Simulation summary

B3LYP-D4/C-PCM with no outer waters run on aqueous [AuI3]²⁻, trigonal planar, singlet finished: smallest bond length between Au and I = 2.750 Å, max. Au-I bond distance = 2.945 Å